We ran GGA-PBEsol on a (11-20) slab of rhombohedral ZnSnAsSb (R3m) (film 8.5 angstroms in thickness) and found that its surface energy is 0.54 J/m^2.
We ran DFT-LDA on the (11-20) surface of MgCdSTe (R3m) (8.6 Å film) and found that its electron affinity is 3.94 eV.
We ran GGA-PBEsol on a neutral Ru vacancy defect in orthorhombic HfRu (Cmmm) ((110)-oriented, in-plane biaxial strain of -2%, supercell size 32 atoms) and found that its mean outward NN displacement Δr around the defect is -0.027 Å and its largest atomic shift in the host crystal is 0.062 Å.
When a two-dimensional structure of trigonal SnSSe (P3m1) (thickness of 4 layers) is calculated with HSE06@PBE (remark: doubtful), the ionization potential (IP) is 6.67 eV.
When a neutral Ge interstitial in β-Ge3N4 (P63/m) (42-atom cell) is calculated with r2SCAN meta-GGA (remark: doubtful), the total spin moment per cell is 0.111 Bohr magnetons and the largest local spin magnetic moment μ_spin is 0.037 Bohr magnetons.
We ran RPBE+D3 on a (010) slab of monoclinic In2Al2N3P (Cm) (film 5.3 angstroms in thickness) and found that its ionization potential (IP) is 5.08 eV.
When the neutral W self-interstitial in trigonal WMoS4 (P-3m1) (calculated in a cell of 36 atoms) is calculated with r²SCAN+rVV10 (remark: doubtful: the moment doesn't fit the electron count, so bands are partly filled on this k-mesh), the total spin moment per cell is 3.125 Bohr magnetons and the largest local spin magnetic moment μ_spin is 1.176 Bohr magnetons.
We ran GGA-PBE on tetragonal TaNbN (P4/nmm) and found that its lattice parameter a is 3.149 Å, its c is 8.011 Å, its mass density is 12.03 g cm⁻³, its average nearest-neighbor distance is 2.228 Å and its shortest interatomic distance is 2.225 Å.
When tetragonal PtNiCuAl3 (P4mm) is calculated with DFT-LDA, the N(E) within ~0.4 eV of EF is 0.303 states/eV per atom.
We ran GGA-PBEsol on Hf2MnCo (P4/mmm) and found that its N(E) within ~0.2 eV of EF is 0.576 states/eV per atom and its ⟨vF⟩ is 2.755 10⁵ m/s.
When Al incorporated on the Si sublattice (next to 1 Ge and 3 Sn) in rhombohedral Si2GeSn (R3m) (substitution level 1/14) is calculated with r²SCAN+SOC (remark: doubtful: it includes the strain energy of another functional's geometry), the substitutional energy is 0.47 eV.
When InScAl2O6 (P21/c) is calculated with DFT-LDA, the calculated direct band gap is 1.850 eV.
We ran GGA-PBEsol on the (110) surface of Mn2IrGe (F-43m) (6.2 Å film) and found that its magnetic moment is 1.61 μ_B/atom.
When the neutral As self-interstitial in trigonal Ga2AlAs3 (P3m1) (relative to the pure elements, supercell of 24 atoms) is calculated with MACE-MPA-0 (machine-learned potential), the defect formation enthalpy ΔHf is 2.84 eV.
We ran GGA-PBEsol on the (010) surface of W3MoSi8 (Cmmm) (3.9 Å film) and found that its surface energy is 2.66 J/m^2.
When a sheet of SnO (Pbcm) (2 layers) is calculated with rev-vdW-DF2, the cleaving energy is 0.35 J/m^2.